DFT results

compound  system  method  remark  result
heavily sulfur-doped GaN (P63mc, 2.78% of the nitrogen replaced, 1.2×10²¹ dopant atoms/cm³)  regularly spaced neutral dopants, constrained to the pristine r2SCAN cell, no SO coupling  HSE06 on r2SCAN geometries  not checked against measurements  valence-band shift ΔEv relative to the undoped crystal, aligned at the host cores -0.042 eV; fraction of spectral weight preserved at the valence band edge 98 %; projection of the VBM state onto S 1.7 %; CBM shift upon doping, with host-core alignment -0.125 eV; CBM spectral weight 98 %; atom-projected weight of S at the conduction band edge EC 0.9 %
4H-SiC (P63mc) with Sn on 2.78% of the Si sites (1.3×10²¹ cm⁻³)  periodic array of neutral dopants, site beside 4 C (hexagonal), at the undoped r2SCAN lattice, site symmetry 3m, no spin-orbit coupling  DFT (r2SCAN)  not checked against measurements; another form is close in energy, and other methods may prefer it  valence-band shift ΔEv relative to the undoped crystal, aligned at the host cores 0.030 eV; fraction of spectral weight preserved at the valence band edge 92 %; projection of the VBM state onto Sn 3.5 %; CBM shift upon doping, with host-core alignment 0.017 eV; CBM spectral weight 98 %; atom-projected weight of Sn at the conduction band edge EC 2.1 %
R3m-phase InGaZnO4 doped on the In site at Ta/(Ta + In) = 11.1 at.% (1.4×10²¹ Ta atoms/cm³)  non-SOC calculation, crystal with distinct Ga and Zn layers, ordered array of charge-neutral dopants, undoped lattice constants from r2SCAN  TASK on r2SCAN geometries  not checked against measurements; its carriers are neither clearly free nor bound  valence-band shift ΔEv relative to the undoped crystal, aligned at the host cores 0.019 eV; fraction of spectral weight preserved at the valence band edge 98 %; projection of the VBM state onto Ta 0.0 %; CBM shift upon doping, with host-core alignment -0.070 eV; CBM spectral weight 98 %; atom-projected weight of Ta at the conduction band edge EC 2.1 %
β-Ga2O3 (C2/m) with Nb on 4.17% of the Ga sites (1.6×10²¹ cm⁻³)  periodic array of neutral dopants, site beside 6 O, at the undoped r2SCAN lattice, site symmetry m, no spin-orbit coupling  DFT (r2SCAN)  not checked against measurements; dopant states pin the Fermi level, so the carrier count is an estimate  valence-band shift ΔEv relative to the undoped crystal, aligned at the host cores -0.055 eV; fraction of spectral weight preserved at the valence band edge 97 %; projection of the VBM state onto Nb 0.1 %; energy of the minority-spin valence band edge relative to the majority-spin edge 0.005 eV; CBM shift upon doping, with host-core alignment 0.079 eV; CBM spectral weight 72 %
H-doped ZnO (P63mc, 2.08% of O sites substituted, 8.8×10²⁰ cm⁻³)  periodic impurity array (q = 0), undoped r2SCAN latt. params., site sym. 3m, w/o SOC  TASK on r2SCAN geometries  not checked against measurements; another form is close in energy, and other methods may prefer it  valence-band shift ΔEv relative to the undoped crystal, aligned at the host cores -0.033 eV; fraction of spectral weight preserved at the valence band edge 91 %; projection of the VBM state onto H 0.0 %; CBM shift upon doping, with host-core alignment 0.089 eV; CBM spectral weight 97 %; atom-projected weight of H at the conduction band edge EC 1.7 %
heavily Ge-doped In2O3 (Ia-3) with 3.12% substitution on the In sublattice (9.5×10²⁰ cm⁻³)  neutral dopant in a periodic supercell, site coordinated by 6 O, undoped r2SCAN lattice parameters, site symmetry -3, without SOC  DFT (r2SCAN)  not checked against measurements; another form is close in energy, and other methods may prefer it  valence-band shift ΔEv relative to the undoped crystal, aligned at the host cores -0.014 eV; fraction of spectral weight preserved at the valence band edge 92 %; projection of the VBM state onto Ge 0.0 %; CBM shift upon doping, with host-core alignment -0.114 eV; CBM spectral weight 97 %; atom-projected weight of Ge at the conduction band edge EC 2.2 %
Si3Ge in the P-4m2 structure with 2.08% substitution of Ge by P (dopant density 2.5×10²⁰ cm⁻³)  ordered alloy phase, periodic dopants in the neutral charge state, undoped r2SCAN lattice vectors, spin-orbit effects omitted  DFT (r2SCAN)  not checked against measurements  valence-band shift ΔEv relative to the undoped crystal, aligned at the host cores -0.016 eV; fraction of spectral weight preserved at the valence band edge 98 %; projection of the VBM state onto P 0.3 %; CBM shift upon doping, with host-core alignment -0.036 eV; CBM spectral weight 98 %; atom-projected weight of P at the conduction band edge EC 2.0 %
Ge-doped ZnO (P63mc, 1.39% of Zn sites substituted, 5.9×10²⁰ cm⁻³)  regularly spaced neutral dopants, constrained to the pristine r2SCAN cell, no SO coupling  TASK on r2SCAN geometries  not checked against measurements  valence-band shift ΔEv relative to the undoped crystal, aligned at the host cores -0.017 eV; fraction of spectral weight preserved at the valence band edge 94 %; projection of the VBM state onto Ge 0.0 %; CBM shift upon doping, with host-core alignment -0.158 eV; CBM spectral weight 95 %; atom-projected weight of Ge at the conduction band edge EC 2.6 %
In2O3 (Ia-3) with Tl on 6.25% of the In sites (1.9×10²¹ cm⁻³)  periodic array of neutral dopants, site beside 6 O, at the undoped r2SCAN lattice, site symmetry 2, no spin-orbit coupling  TASK on r2SCAN geometries  not checked against measurements; another form is close in energy, and other methods may prefer it  valence-band shift ΔEv relative to the undoped crystal, aligned at the host cores 0.014 eV; fraction of spectral weight preserved at the valence band edge 98 %; projection of the VBM state onto Tl 1.3 %; CBM shift upon doping, with host-core alignment -0.226 eV; CBM spectral weight 95 %; atom-projected weight of Tl at the conduction band edge EC 12 %
heavily germanium-doped 4H-SiC (P6_3mc) with 0.781% silicon-site substitution (3.8×10²⁰ cm⁻³)  periodically repeated neutral dopants, h site coordinated by 4 C, r2SCAN lattice constants of the pristine host, site symmetry 3m, no SOC  LAK on r2SCAN geometries  not checked against measurements; another form is close in energy, and other methods may prefer it  valence-band shift ΔEv relative to the undoped crystal, aligned at the host cores 0.003 eV; fraction of spectral weight preserved at the valence band edge 100 %; projection of the VBM state onto Ge 0.4 %; CBM shift upon doping, with host-core alignment 0.005 eV; CBM spectral weight 99 %; atom-projected weight of Ge at the conduction band edge EC 0.5 %
F-43m SiGe host with phosphorus incorporated at 3.12% of the germanium lattice positions (7.3×10²⁰ cm⁻³)  ordered alloy phase, periodic dopants in the neutral charge state, undoped r2SCAN lattice vectors, spin-orbit effects omitted  LAK on r2SCAN geometries  not checked against measurements  valence-band shift ΔEv relative to the undoped crystal, aligned at the host cores -0.062 eV; fraction of spectral weight preserved at the valence band edge 98 %; projection of the VBM state onto P 1.1 %; CBM shift upon doping, with host-core alignment -0.075 eV; CBM spectral weight 96 %; atom-projected weight of P at the conduction band edge EC 4.5 %
R3m-phase InGaZnO4 doped on the In site at Sn/(Sn + In) = 11.1 at.% (1.4×10²¹ Sn atoms/cm³)  non-SOC calculation, crystal with distinct Ga and Zn layers, ordered array of charge-neutral dopants, undoped lattice constants from r2SCAN  TASK on r2SCAN geometries  not checked against measurements  valence-band shift ΔEv relative to the undoped crystal, aligned at the host cores 0.013 eV; fraction of spectral weight preserved at the valence band edge 99 %; projection of the VBM state onto Sn 0.0 %; CBM shift upon doping, with host-core alignment -0.180 eV; CBM spectral weight 98 %; atom-projected weight of Sn at the conduction band edge EC 4.6 %
Si3Ge (space group P-4m2) in which Ga replaces 2.08% of the Ge atoms (2.5×10²⁰ cm⁻³)  ordered alloy phase, periodic dopants in the neutral charge state, undoped r2SCAN lattice vectors, spin-orbit effects omitted  LAK on r2SCAN geometries  not checked against measurements  valence-band shift ΔEv relative to the undoped crystal, aligned at the host cores 0.063 eV; fraction of spectral weight preserved at the valence band edge 92 %; projection of the VBM state onto Ga 3.0 %; CBM shift upon doping, with host-core alignment 0.023 eV; CBM spectral weight 99 %; atom-projected weight of Ga at the conduction band edge EC 0.5 %
SiGe (F-43m) with a substitutional indium concentration of 1.5×10²¹ cm⁻³ (6.25% of the silicon sublattice)  ordered alloy phase, periodic dopants in the neutral charge state, undoped r2SCAN lattice vectors, spin-orbit effects omitted  TASK on r2SCAN geometries  not checked against measurements  valence-band shift ΔEv relative to the undoped crystal, aligned at the host cores 0.285 eV; fraction of spectral weight preserved at the valence band edge 87 %; projection of the VBM state onto In 7.4 %; CBM shift upon doping, with host-core alignment 0.106 eV; CBM spectral weight 96 %; atom-projected weight of In at the conduction band edge EC 2.4 %
SnO2 (P42/mnm) with Br on 2.08% of the O sites (1.1×10²¹ cm⁻³)  periodic array of neutral dopants, at the undoped r2SCAN lattice, site symmetry m, no spin-orbit coupling  LAK on r2SCAN geometries  not checked against measurements; another form is close in energy, and other methods may prefer it  valence-band shift ΔEv relative to the undoped crystal, aligned at the host cores -0.030 eV; fraction of spectral weight preserved at the valence band edge 89 %; projection of the VBM state onto Br 1.9 %; CBM shift upon doping, with host-core alignment -0.005 eV; CBM spectral weight 98 %; atom-projected weight of Br at the conduction band edge EC 1.2 %
substitutional Si_(1−x)Ge_x (Fd-3m, x = 3.12%, [Ge] = 1.5×10²¹ cm⁻³)  regularly spaced neutral dopants, constrained to the pristine r2SCAN cell, no SO coupling  LAK on r2SCAN geometries  not checked against measurements  valence-band shift ΔEv relative to the undoped crystal, aligned at the host cores 0.020 eV; fraction of spectral weight preserved at the valence band edge 99 %; projection of the VBM state onto Ge 4.9 %; CBM shift upon doping, with host-core alignment 0.007 eV; CBM spectral weight 99 %; atom-projected weight of Ge at the conduction band edge EC 3.9 %
SiGe (F-43m) with a substitutional phosphorus concentration of 1.5×10²¹ cm⁻³ (6.25% of the germanium sublattice)  ordered alloy phase, periodic dopants in the neutral charge state, undoped r2SCAN lattice vectors, spin-orbit effects omitted  LAK on r2SCAN geometries  not checked against measurements  valence-band shift ΔEv relative to the undoped crystal, aligned at the host cores -0.119 eV; fraction of spectral weight preserved at the valence band edge 97 %; projection of the VBM state onto P 2.1 %; CBM shift upon doping, with host-core alignment -0.114 eV; CBM spectral weight 97 %; atom-projected weight of P at the conduction band edge EC 6.2 %
F-43m InP host with magnesium incorporated at 1.56% of the indium lattice positions (3.1×10²⁰ cm⁻³)  ordered neutral dopants, r2SCAN+rVV10 lattice parameters of the pristine host, spin-orbit coupling neglected  DFT (r2SCAN)  not checked against measurements  valence-band shift ΔEv relative to the undoped crystal, aligned at the host cores 0.022 eV; fraction of spectral weight preserved at the valence band edge 99 %; projection of the VBM state onto Mg 0.2 %; CBM shift upon doping, with host-core alignment 0.040 eV; CBM spectral weight 99 %; atom-projected weight of Mg at the conduction band edge EC 0.1 %
F-43m GaAs host with carbon incorporated at 3.7% of the arsenic lattice positions (8.1×10²⁰ cm⁻³)  regularly spaced neutral dopants, constrained to the pristine r2SCAN cell, no SO coupling  TASK on r2SCAN geometries  not checked against measurements  valence-band shift ΔEv relative to the undoped crystal, aligned at the host cores 0.036 eV; fraction of spectral weight preserved at the valence band edge 98 %; projection of the VBM state onto C 1.9 %; CBM shift upon doping, with host-core alignment -0.269 eV; CBM spectral weight 70 %; atom-projected weight of C at the conduction band edge EC 6.7 %
InP (F-43m) with Te on 6.25% of the P sites (1.2×10²¹ cm⁻³)  periodic array of neutral dopants, at the undoped r2SCAN+rVV10 lattice, no spin-orbit coupling  TASK on r2SCAN geometries  not checked against measurements  valence-band shift ΔEv relative to the undoped crystal, aligned at the host cores -0.074 eV; fraction of spectral weight preserved at the valence band edge 99 %; projection of the VBM state onto Te 5.8 %; CBM shift upon doping, with host-core alignment -0.094 eV; CBM spectral weight 90 %; atom-projected weight of Te at the conduction band edge EC 1.1 %
heavily beryllium-doped ZnO (P63mc, 2.78% of the zinc replaced, 1.2×10²¹ dopant atoms/cm³)  regularly spaced neutral dopants, constrained to the pristine r2SCAN cell, no SO coupling  HSE06 on r2SCAN geometries  not checked against measurements  valence-band shift ΔEv relative to the undoped crystal, aligned at the host cores -0.031 eV; fraction of spectral weight preserved at the valence band edge 94 %; projection of the VBM state onto Be 0.0 %; CBM shift upon doping, with host-core alignment 0.013 eV; CBM spectral weight 100 %; atom-projected weight of Be at the conduction band edge EC 0.7 %
tellurium-doped Si3Ge (P-4m2) with [Te_Si] = 1.5×10²¹ cm⁻³ (4.17% of that sublattice)  ordered alloy, periodic array of neutral dopants, site beside 2 Si and 2 Ge, at the undoped r2SCAN lattice, site symmetry mm2, no spin-orbit coupling  TASK on r2SCAN geometries  not checked against measurements; another form is close in energy, and other methods may prefer it  valence-band shift ΔEv relative to the undoped crystal, aligned at the host cores -0.201 eV; fraction of spectral weight preserved at the valence band edge 93 %; projection of the VBM state onto Te 5.6 %; CBM shift upon doping, with host-core alignment -0.172 eV; CBM spectral weight 91 %; atom-projected weight of Te at the conduction band edge EC 4.2 %
R3m-phase InGaZnO4 doped on the In site at W/(W + In) = 25 at.% (3.1×10²¹ W atoms/cm³)  non-SOC calculation, crystal with distinct Ga and Zn layers, ordered array of charge-neutral dopants, undoped lattice constants from r2SCAN  HSE06 on r2SCAN geometries  not checked against measurements; dopant states pin the Fermi level, so the carrier count is an estimate  valence-band shift ΔEv relative to the undoped crystal, aligned at the host cores -0.029 eV; fraction of spectral weight preserved at the valence band edge 98 %; projection of the VBM state onto W 0.2 %; energy of the minority-spin valence band edge relative to the majority-spin edge 0.009 eV; CBM shift upon doping, with host-core alignment 0.269 eV; CBM spectral weight 65 %
substitutional Ge_(1−x)C_x (Fd-3m, x = 3.12%, [C] = 1.4×10²¹ cm⁻³)  periodically doped with neutral impurities, r2SCAN cell parameters from before doping, excluding SOC, CB edge read at the L point  HSE06 on r2SCAN geometries  not checked against measurements  valence-band shift ΔEv relative to the undoped crystal, aligned at the host cores -0.039 eV; fraction of spectral weight preserved at the valence band edge 93 %; projection of the VBM state onto C 2.4 %; CBM shift upon doping, with host-core alignment -0.158 eV; CBM spectral weight 91 %; atom-projected weight of C at the conduction band edge EC 2.3 %